Crystal  Space group  Functional  Result
rhombohedral AsAl2CNO  R-3m, no. 166  MACE-MPA-0+D3(BJ) (machine-learned potential)  ΔH_f -0.76 eV/atom
orthorhombic ruthenium cadmium phosphide (Ru6Cd5P)  Immm, no. 71  GGA-PBEsol  near-Fermi-level density of states (DOS, window half-width ≈ 0.4 eV) 1.067 states/eV per atom; degree of spin polarisation around E_F -0.48 %; maximum local spin moment 0.235 μ_B